Calculated properties

* gaseous AsFBr⁺, singlet, cation of: bromofluoroarsenic: ωB97X-D3(BJ) Hirshfeld charge on As 0.82 e, Hirshfeld charge on F -0.08 e, Hirshfeld charge on Br 0.25 e
* gaseous AsCl2(NEt2)⁺, doublet, cation of: dichloro(diethylamino)arsine: ωB97X-D3(BJ) (remark: the ion is at best metastable) Hirshfeld charge on As 0.47 e, minimum Hirshfeld charge on a single Cl atom -0.03 e, highest net charge on an individual chlorine atom from Hirshfeld population analysis -0.01 e, sum of Hirshfeld atomic charges over the diethylamido ligand 0.57 e, Hirshfeld atomic spin population of arsenic 0.02, lowest Hirshfeld spin population on a single Cl atom 0.00
* gaseous As(NMe2)2, name: bis(dimethylamido)arsenic: ωB97X-D3(BJ) Hirshfeld charge on As 0.17 e, net Hirshfeld charge of each dimethylamido group -0.08 e, Hirshfeld atomic spin population of arsenic 0.71, Hirshfeld spin population on each NMe2 ligand 0.14
* gaseous As(iPr)Cl2, name: dichloro(isopropyl)arsine: ωB97X-D3(BJ) Hirshfeld charge on As 0.30 e, Hirshfeld (stockholder) charge of the propan-2-yl group -0.01 e, Hirshfeld atomic charge of each Cl -0.14 e
* gaseous AsBr, name: arsenic monobromide: ωB97X-D3(BJ) Hirshfeld charge on As 0.10 e, Hirshfeld charge on Br -0.10 e, Hirshfeld atomic spin population of arsenic 1.77, Hirshfeld atomic spin population of bromine 0.23
* gaseous As(vinyl)2, name: divinylarsenic: ωB97X-D3(BJ) Hirshfeld charge on As 0.15 e, Hirshfeld charge on each vinyl ligand -0.08 e, Hirshfeld atomic spin population of arsenic 0.67, Hirshfeld spin population on each vinyl ligand 0.17
* gaseous AsH2(SiMe3)⁺, doublet, cation of: (trimethylsilyl)arsine: ωB97X-D3(BJ) Hirshfeld charge on As 0.38 e, Hirshfeld charge q per single-atom H ligand on the central As 0.06 e, Hirshfeld charge on the trimethylsilyl ligand 0.51 e, Hirshfeld atomic spin population of arsenic 0.83, unpaired spin population on each terminal H of the central As from Hirshfeld analysis 0.03, Hirshfeld spin population on the trimethylsilyl ligand 0.12
* gaseous AsF3, name: arsenic trifluoride: ωB97X-D3(BJ) Hirshfeld charge on As 0.57 e, Hirshfeld atomic charge of each F -0.19 e
* gaseous AsOI, name: iodooxoarsenic: ωB97X-D3(BJ) Hirshfeld charge on As 0.44 e, Hirshfeld charge on O -0.34 e, Hirshfeld charge on I -0.10 e
* gaseous AsCl2(NEt2)⁻, doublet, anion of: dichloro(diethylamino)arsine: ωB97X-D3(BJ) Hirshfeld charge on As 0.18 e, Hirshfeld atomic charge of each Cl -0.46 e, sum of Hirshfeld atomic charges over the diethylamido ligand -0.25 e, Hirshfeld atomic spin population of arsenic 0.75, Hirshfeld Nα − Nβ for each Cl atom 0.05, spin population on the NEt₂ group from Hirshfeld partitioning 0.16
* gaseous AsHEt⁺, singlet, cation of: ethylhydridoarsenic: ωB97X-D3(BJ) Hirshfeld charge on As 0.54 e, Hirshfeld charge of the monatomic H ligand on the As center 0.05 e, q_Hirshfeld(Et) 0.41 e